calcium fluoride (Fm-3m), phosphorus-on-fluorine substitution by G0W0 from r2SCAN + r2SCAN relaxation energies (remark: the host's gap may be too narrow; not converged with the cell's size; not checked against measurements) → transition level ε(2+/+) measured from the VBM 5.81 eV, transition level ε(+/0) measured from the VBM 6.70 eV, transition level ε(0/-) measured from the VBM 7.36 eV, transition level ε(-/2-) measured from the VBM 8.79 eV
gallium(III) nitride, tin-on-gallium substitution neighboring a gallium-site vacancy, charge -1, spin 1/2, about C1 symmetry, nucleus: N with 3 Ga at 1.92 to 1.93 Å, with the most spin by HSE06 hybrid DFT → p-projected spin magnetization within the atom's PAW sphere 0.548 electrons
SiH2(NEt2)2 adsorbed on Ru(0001), with a quarter layer of O in hcp hollows (2×2), coverage 0.57 per nm², intact by r2SCAN+rVV10 (remark: partly dissociated, with a bond stretched by over 18%; at best metastable, as a reacted form is lower in r2SCAN+rVV10; a bond of the surface opens) → shortest adsorbate–surface Si–Ru distance 2.31 angstrom, shortest adsorbate–surface N–Ru distance 2.42 angstrom, shortest adsorbate–surface H–Ru distance 1.65 angstrom, largest Si-H bond length change, adsorbed minus free molecule 0.277 angstrom, largest Si-N bond length change, adsorbed minus free molecule 0.090 angstrom, largest C-N bond length change, adsorbed minus free molecule 0.034 angstrom
silicon carbide (F-43m), Li interstitial at the (111) intrinsic stacking fault, charge q = +1, vs. its ground-state bulk site on the polar fault's lower-energy side by r2SCAN (VASP) (remark: not checked against measurements; uncertain by about 0.01 eV from the potential step across the fault) → relative defect energy ΔE at a site neighbouring 4 C, 13.5 Å from the fault mid-plane on the anion-face side 0.245 eV, defect site energy at a distance of 13.5 Å from the central plane of the fault in the cation-face direction (coordination: 4 Si, 6 C) 1.414 eV
alpha-aluminum oxide (R-3c), fluorine-on-oxygen substitution neighboring an aluminum-site vacancy, charge -1, spin 1/2, about C1 symmetry, nucleus: Al with 6 O at 1.75 to 2.08 Å, 1.94 Å from the atom with the most spin by HSE06 hybrid DFT (remark: the isotropic part lacks core polarization) → a_iso(²⁷Al) -15.2 MHz, b(²⁷Al) = (A∥ − A_iso)/2 1.27 MHz
gaseous AlCl(OH)2, name: chlorodihydroxoaluminium by ωB97M-V without VV10//ωB97X-D3(BJ) (remark: not checked against measurements) → static isotropic electronic polarizability α_iso 6.61 Å3
La⁻ production from gas-phase LaH by electron attachment with H atom loss by r2SCAN-D4//ωB97X-D3(BJ) (remark: not checked against measurements; an atom's spin-orbit lowering may be too small) → thermodynamic threshold energy at 0 K 2.22 eV
180-degree domain wall lying in the (110) plane of tetragonal BaTiO3, under -3% biaxial strain in the plane normal to the polar axis by r2SCAN+rVV10 (remark: not checked against measurements) → calculated Eg (of a single domain, on the supercell's k-mesh) 2.36 eV, calculated Eg (with the walls, on the supercell's k-mesh) 2.34 eV, upward shift of the valence band top from its single-domain position 0.01 eV, conduction band edge energy referenced to the single-domain conduction band edge -0.01 eV
intrinsic-type stacking fault lying on (111) in substitutionally disordered ZB-ZnSe0.25S0.75, without solute segregation by r2SCAN meta-GGA → normal expansion of the fault 0.019 angstrom
c-boron arsenide, oxygen-on-arsenic substitution by DD-RSH-CAM (remark: this method missed its lab check on levels) → ZPL energy for hole capture by the -1 charge state 1.17 eV, relaxation energy for hole capture in charge state -1 0.16 eV, ⟨ħω⟩ (h⁺ capture, initial q = -1) 42 meV, lower bound on the Huang–Rhys factor S for hole capture in charge state -1 3.8, classical barrier height Eb for nonradiative h⁺ capture at q = -1 1.58 eV, luminescence band maximum for radiative capture of a hole by the defect with charge -1 1.01 eV
loss of one H atom from adsorbed AlHCl2 to the Al/Co-terminated CoAl(110) surface, leaving AlCl2* and H* by harmonic transition-state theory on optB88-vdW//rev-vdW-DF2 (remark: the same calculation in rev-vdW-DF2 missed its lab check on barriers) → 300 °C reverse rate constant per site at unit coverages, log10(k/s⁻¹) 12.1, log10 of the fraction of gas-phase collisions with the surface that lead to reaction at 300 °C 0.0
gaseous TaCl4(NEtMe), name: tetrachloro(ethylmethylamido)tantalum by ωB97M-V//ωB97X-D3(BJ) (remark: not checked against measurements) → first vertical ionization energy 9.69 eV, vertical electron affinity 1.83 eV, adiabatic EA 2.12 eV, anion VDE 2.51 eV